Calculated properties

Q: What does DFT-PBEsol give for C substituting for P in K4PCl [R-3m] (1 in 4)?
A: The substitution energy is 5.6 eV.

Task: estimate the MACE-MPA-0+D3(BJ) (machine-learned potential) result for a neutral W-on-Mo antisite in WMoS4 [P-3m1] (48-site supercell, all Δμ = 0 relative to the elemental phases).
Answer: formation energy 0.1 eV

Task: estimate the DFT-PBE result for the (001) Ni3In2Sb2 surface [C2/m] (slab thickness = 15.4 Å).
Answer: work function 4.4 eV

Task: estimate the DFT-PBEsol result for ScIn2GaAl2N6 [Cm].
Answer: mean electron effective mass 0.22 m_e

Task: estimate the HSE03 result for Mn2ZnS3 [Immm] (remark: not the ground state).
Answer: largest spin moment on one atom 4.365 μB

Task: estimate the DFT-PBEsol result for the (11-20) InGa4P5 surface [R3m] (slab thickness = 3.9 Å).
Answer: calculated smallest direct gap 1.949 eV

Task: estimate the DFT-PBEsol result for MgCdZn3O5 [Cm].
Answer: hole mass (harmonic mean over directions) 0.554 m_e and energy of mixing from Mg2Zn3O5 and Cd2Zn3O5 in the Cm structure 2.083 meV/atom

Task: estimate the DFT-PBEsol result for Cl incorporated on the Te sublattice (next to 3 Al and 1 Cu) in CuAlTe2 [P3m1] (x_Cl = 5.56%) (remark: doubtful: the moment doesn't fit the electron count, so bands are partly filled on this k-mesh).
Answer: calculated gap between filled and empty levels 0.000 eV

Q: What does DFT (LDA) give for an atomically thin sheet of PtSeTe [P3m1] (3 monolayers)?
A: The density of states within about 0.2 eV of the Fermi level is 0.287 states/eV per atom.

Task: estimate the PBE+D3(BJ) result for an atomically thin sheet of HfTaSn2S8 [P2/m] (2 monolayers).
Answer: cleavage energy 0.4 J/m2

Q: What does DFT-PBEsol give for ZrTi3Mo4Si8 [C2]?
A: The lattice constant a is 5.917 Å, the lattice constant b is 10.24 Å and the lattice constant c is 8.433 Å.

Task: estimate the DFT-PBEsol result for the (010) Th2SiGe surface [Pmc21] (slab thickness = 11.7 Å).
Answer: work function 3.4 eV

Q: What does DFT-PBE give for the (10-10) surface of AlGa5N6 [P31m] (4.8 Å film)?
A: The electron affinity is 4.2 eV.

Q: What does DFT-PBEsol give for the (110) Ti5Te2Se2 surface [C2/m] (slab thickness = 13.4 Å)?
A: The mean distance to the nearest neighbour is 2.566 Å, the distance between the film's outermost nuclei is 11.72 Å and the shortest distance between two atoms is 2.414 Å.

Task: estimate the DFT-PBE result for the (001) surface of Ni [Fm-3m] (8.8 Å film).
Answer: surface energy 2.2 J/m2
Experimentally, Ni (Fm-3m) has a mean surface energy of 1.86 J/m² (in ultra high vacuum or helium).

Task: estimate the DFT-PBE result for the (100) MnP-type NiSi surface (slab thickness = 10.2 Å).
Answer: calculated band gap 0.0 eV
In the lab, bulk NiSi (Pnma) shows a band gap of 0 eV (metallic, no gap).

Q: What does hybrid DFT (HSE06) give for MnNiTi2O6 [R3] (remark: not the ground state)?
A: The largest spin moment on one atom is 4.523 μB.

Q: What does DFT (LDA) give for NbW2CN2 [P-6m2]?
A: The lattice constant a is 2.888 Å and the lattice constant c is 8.471 Å.

Task: estimate the DFT (r2SCAN) result for P substituting for Se (site 5 of 5) in Cd4Hg2SSe5 [P3m1] (1 in 15).
Answer: substitution energy 2.1 eV

Task: estimate the DFT (r2SCAN) result for Sn3SiO8 [Immm].
Answer: mean electron effective mass 0.25 m_e

Task: estimate the PET-OMAD-S (machine-learned potential) result for SnGeSSe [R3m].
Answer: formation energy -0.4 eV/atom

Q: What does AM05 give for the (001) Ni3Al4 surface [C2/m] (slab thickness = 4.6 Å) (remark: doubtful)?
A: The density of states within about 0.2 eV of the Fermi level is 0.630 states/eV per atom.

Task: estimate the DFT (r2SCAN) result for MgCdAl4S8 [F-43m].
Answer: mean electron effective mass 0.42 m_e

Task: estimate the DFT-PBE result for the (110) NbNO surface [I41md] (slab thickness = 8.4 Å).
Answer: surface energy 1.2 J/m2

Q: What does DFT (r2SCAN) give for Ta incorporated on the Ru sublattice in RuSe2 [Pa-3] (substituted fraction x = 1/8)?
A: The lattice constant a is 6.026 Å, the mean distance from the doped site to its 6 nearest neighbours is 2.591 Å and the change in volume per atom is 2.818 %.

Task: estimate the r2SCAN+D3(BJ) result for InSbSTe2 [R3].
Answer: lattice constant a 10.94 Å and lattice constant c 29.24 Å

Q: What does DFT-PBEsol give for Al2Ga2P3As [Cm]?
A: The highest zone-centre vibration of the computed cell is 433.3 cm⁻¹ and the energy of mixing from Ga4P3As and Al4P3As in the Cm structure is 6.783 meV/atom.

Q: What does DFT (LDA) give for the neutral N vacancy (site 4 of 8) in Ge5SnN8 [Pm] (28-site supercell, all Δμ = 0 relative to the elemental phases) (remark: doubtful: it includes the strain energy of another functional's geometry)?
A: The formation energy is 2.8 eV.

Q: What does DFT-PBEsol give for Ba2N [R-3m]?
A: The formation energy is -0.5 eV/atom.

Task: estimate the DFT-PBE result for Se substituting for P in TaNbAsP [Pc] (12.5% Se).
Answer: lattice constant a 4.834 Å, lattice constant b 4.827 Å, lattice constant c 6.280 Å, mean distance from the doped site to its 6 nearest neighbours 2.643 Å and change in volume per atom 0.657 %

Task: estimate the DFT-PBE result for the neutral Hg vacancy in ZnHgSTe [P3m1] (36-site supercell, all Δμ = 0 relative to the elemental phases).
Answer: formation energy 1.8 eV

Q: What does DFT-PBE give for Cd2SSe [P3m1]?
A: The lattice constant a is 4.294 Å, the lattice constant c is 7.010 Å, the density is 4.983 g/cm³, the mean distance to the nearest neighbour is 2.602 Å and the shortest distance between two atoms is 2.574 Å.